Formula; Case; Theory; Remark; net per-cycle Co growth at 200 °C [atoms/nm²]; net per-cycle Si growth at 200 °C [atoms/nm²]; net per-cycle Co growth at 400 °C [atoms/nm²]; net per-cycle Si growth at 400 °C [atoms/nm²]
thermal ALD of CoSi2 on Co/Si-terminated CoSi2(110) from CoCp(CO)2, then SiH3Cl; doses: 10 Pa for 2 s then 100 Pa for 10 s, with 5 s purges; a mean-field microkinetic model on r2SCAN+rVV10//rev-vdW-DF2 (worse than guessing on published processes); "this model missed its lab check; the precursor already loosens a ligand as it lands; the model has no sink for the precursor's carbon, so any that stays limits growth; saturation is unsure, as dense layers rebuild the surface; no growth of CoSi2, with solid C favoured; that may be false, as this functional puts deposition too far uphill"; 0.00; 0.00; 0.00; 0.00